Computed values

zinc-blende ZnS [F-43m], Nb on Zn's site / DD-RSH-CAM / distance between Nb and its nearest neighbor S in the 0 charge state: 2.41 Å / Nb displacement from the ideal lattice site, charge state 0: 0.29 Å